DFT results

- orthorhombic GdHO (gadolinium hydride oxide) (Pnma): HSE06 calculated band gap Eg 3.85 eV
- RbHf5N6 (P-6m2): r2SCAN calculated band gap Eg 0.00 eV